DFT results

## amorphous Al2O3 surface bearing 7.2 OH groups per nm², reaction O-H* + Ru(EtCp)(dmpd) → O-Ru(dmpd)* + EtCpH (Ru(EtCp)(dmpd) = (2,4-dimethylpentadienyl)(ethylcyclopentadienyl)ruthenium), 1.11 nm² periodic slab, gas held at 10 Pa
transition-state theory on rev-vdW-DF2//r2SCAN+rVV10 results
remark: this method missed its lab check on sticking probabilities; crowded by its periodic images; one patch of a glass that a learned potential made; the slab has a lower form; with estimated vibrations
log10 of the net rate per site in s⁻¹ at 150 °C, ignoring competing reactions: -17.2
log10 of the net rate per site in s⁻¹ at 250 °C, ignoring competing reactions: -13.9
log10 of the net rate per site in s⁻¹ at 350 °C, ignoring competing reactions: -11.6
log10 of the net rate per site in s⁻¹ at 450 °C, ignoring competing reactions: -10.0

## Si substituting for Co at the coincidence interface of Si-terminated CoSi2(111) with bcc Ta(110), a single antisite atom per 1.22 nm², 5:8 in-plane cell ratio, misoriented by 24.7°, Ta strained 0.5%/-1.5%
r2SCAN results
remark: this method missed its lab check; an idealized interface, with no sites tried inside the Ta; the conductor would break within itself first
Rice–Wang change in the work of separation per antisite atom on the CoSi2 fracture surface (negative if embrittling): -1.47 eV
change in work of separation normalized by interface area, antisite atom on the CoSi2 fracture surface: -0.19 J/m²

## gas-phase reaction e + SiFClI2 → SiFI2 + Cl⁺ + 2e
B2GP-PLYP-D3(BJ)//ωB97X-D3(BJ) results
remark: not checked against measurements
reaction threshold energy from thermochemistry at 0 K: 17.34 eV

## bare Rh(111) slab, C atom (bonded to O and Co, and to Rh of the surface; one of 2 alike) of intact adsorbed dicobalt hexacarbonyl tert-butylacetylene, adsorbed at an areal density of 1.01/nm²
PBEsol ΔSCF on r2SCAN+rVV10 geometries results
remark: its lab check passed, but had no case like this; at best metastable, as a reacted form is lower
BE(C 1s) relative to the Fermi edge with single-line experimental calibration: 285.66 eV